* Rh$_2$Ni$_5$Al$_7$ (P2/m), neutral antisite Al on the Ni sublattice (Al$_{Ni}$) (site 2 of 3), 28 atoms per supercell: r²SCAN mean outward relaxation of the nearest neighbours around the defect 0.098 Å, maximum change in position of a host atom 0.102 Å
* Mg$_3$Cd$_3$STe$_5$ (P3m1), neutral vacancy on the S sublattice (V$_{S}$), 48 atoms per supercell: r²SCAN mean outward relaxation of the nearest neighbours around the defect -0.125 Å, maximum change in position of a host atom 0.913 Å
* K$_2$Na$_3$AuO$_4$ (C2/m), neutral vacancy on the K sublattice (V$_{K}$), 30 atoms per supercell: r²SCAN mean outward relaxation of the nearest neighbours around the defect 0.113 Å, maximum change in position of a host atom 0.275 Å
* TiTa$_3$Nb$_2$C$_3$ (P3m1), neutral antisite Nb on the Ta sublattice (Nb$_{Ta}$) (site 3 of 3), 36 atoms per supercell: r²SCAN mean outward relaxation of the nearest neighbours around the defect 0.008 Å, maximum change in position of a host atom 0.010 Å
* In$_2$Al$_3$N$_5$ (C2), neutral vacancy on the N sublattice (V$_{N}$) (next to 3 Al and 1 In), 30 atoms per supercell: r²SCAN mean outward relaxation of the nearest neighbours around the defect 0.050 Å, maximum change in position of a host atom 0.300 Å
* MgMoO4 (Cmcm), neutral Mg vacancy, 36-atom cell: HSE mean outward relaxation of the nearest neighbours around the defect 0.282 Å, maximum change in position of a host atom 0.454 Å
* Ga4Al4P7As (P1), neutral Al-on-Ga antisite (site 2 of 4), 32-atom cell: r²SCAN mean outward relaxation of the nearest neighbours around the defect 0.002 Å, maximum change in position of a host atom 0.005 Å
* Fe$_{14}$CoNi (Cmmm), neutral vacancy on the Fe sublattice (V$_{Fe}$) (site 2 of 6), 32 atoms per supercell: r²SCAN mean outward relaxation of the nearest neighbours around the defect -0.100 Å, maximum change in position of a host atom 0.104 Å
* ZrTa$_3$C$_4$ (I4/mmm), neutral vacancy on the C sublattice (V$_{C}$) (next to 4 Ta and 2 Zr), 32 atoms per supercell: r²SCAN mean outward relaxation of the nearest neighbours around the defect 0.067 Å, maximum change in position of a host atom 0.127 Å
* La$_2$Pd$_3$AuP$_4$ (P-4m2), neutral antisite Au on the Pd sublattice (Au$_{Pd}$) (4-fold site), 40 atoms per supercell: r²SCAN mean outward relaxation of the nearest neighbours around the defect 0.043 Å, maximum change in position of a host atom 0.075 Å
* YSc$_3$In$_2$N$_6$ (P3m1), neutral antisite Sc on the In sublattice (Sc$_{In}$) (site 1 of 2), 48 atoms per supercell: r²SCAN mean outward relaxation of the nearest neighbours around the defect -0.035 Å, maximum change in position of a host atom 0.050 Å
* Nb$_2$VWC$_3$ (R3m), neutral antisite Nb on the W sublattice (Nb$_{W}$), 28 atoms per supercell: r²SCAN mean outward relaxation of the nearest neighbours around the defect 0.027 Å, maximum change in position of a host atom 0.041 Å